dissociation of adsorbed RuOF4 into adsorbed RuOF3 and F on B-precovered Ru(0001) (23.6 B atoms per nm²), simulation cell of 1.02 nm² in the surface plane
functional: rev-vdW-DF2
remark: the layer has a lower arrangement that the search missed; the search may have missed a lower arrangement of the layer
stretched Ru-F bond length in the TS geometry (bond breaking): 2.49 angstrom
magnitude of the TS imaginary frequency with the slab atoms held fixed: 39 cm-1
Bader charge on the adsorbate in the transition state (net): -2.52 e
zero-point vibrational energy correction to the forward reaction barrier: 0.00 eV